MgAl₂SiO₆ (space group R3̄)
functional: r2SCAN+D3(BJ)
static permittivity: 9.3

RbAuTeSe₂ (space group C2/c)
functional: r2SCAN
static permittivity: 8.7

MgB₂GeN₄ (space group I4̄2m), at p = 8 GPa
functional: PBEsol
static permittivity: 10.5

yttrium orthoniobate (space group I4₁/amd), applied [100]–[001] shear of +4.5%
functional: r2SCAN
static permittivity: 12.6

FrCsAgScCl₆ (space group F4̄3m)
functional: PBEsol
static permittivity: 9.8

ZnHfO₃ (space group R3c)
functional: r2SCAN
remark: doubtful: two programs disagree under PBEsol
static permittivity: 27.9

aluminium telluride (space group Cc), at p = 0.5 GPa
functional: PBEsol
static permittivity: 11.5

LiAgPb₂I₆ (space group R3), at p = 6 GPa
functional: r2SCAN
static permittivity: 13.6